Computed values

| crystal | system | theory | remark | result |
|---|---|---|---|---|
| one Sn atom on free-standing monolayer 1H-WS2 with O in place of one S of the upper face | where it lands from below | r²SCAN+rVV10 | - | electrons lost by Sn according to Bader charge analysis 0.28 e; Hirshfeld moment on Sn 1.41 Bohr magnetons; total spin magnetic moment 2 Bohr magnetons; distance of closest approach between Sn and S atoms 2.55 Å |
| α-cristobalite SiO2(101) with 4.9 single silanols per nm² | Sn atom (in C6H20HfN3O3Sn; bonded to 3 O and N, and to 2 O of the surface) of the adsorbed product of the step Sn-O-H* + Hf(NMe2)4 → Sn-O-Hf(NMe2)3* + HNMe2 (earlier: SnCl4 binds at O-H and loses Cl as HCl, then H2O replaces the grafted group's Cl with OH, releasing HCl (three times)), coverage 0.61 per nm² | r²SCAN on r²SCAN+rVV10 geometries | the product may have lower forms; less sure, as electrons probably drifted into a level that the hole pulls down | Q_Bader of Sn (final state, incl. core-hole charge) 2.75 e; extra electrons in the adsorbate's Bader volumes with the core hole relative to the ground state (overestimate of charge transfer) 0.22 |